Calculated properties

Calculations on barium mercury sulfide (Ba<sub>2</sub>HgS<sub>3</sub>) (space group No. 62) with r²SCAN yield a net magnetic moment μ of 0.0 μ_B/atom.
Calculations on NiSb2O4 (space group P42/mbc) with r2SCAN+U yield a net magnetic moment μ of 0.0 μ_B/atom.
With r²SCAN, we obtain for barium zirconium oxide (Ba<sub>2</sub>Zr<sub>7</sub>O<sub>16</sub>) (space group No. 148) a net magnetic moment μ of 0.0 μ_B/atom.
With HSE06+D3, we obtain for Sn<sub>4</sub>GeTe<sub>4</sub>Se (space group No. 160) a net magnetic moment μ of 0.0 μ_B/atom.
With r²SCAN, we obtain for TiGe (space group Pnma) a net magnetic moment μ of 0.0 μ_B/atom.
Calculations on Na2GeO3 (space group Cmc21) with r²SCAN yield a net magnetic moment μ of 0.0 μ_B/atom.
With r2SCAN+rVV10, we obtain for strontium indium iodide (SrIn<sub>2</sub>I<sub>8</sub>) (space group No. 97) a net magnetic moment μ of 0.0 μ_B/atom.
Calculations on Ag2Al2SeS3 (space group C2) with r2SCAN+rVV10 yield a net magnetic moment μ of 0.0 μ_B/atom.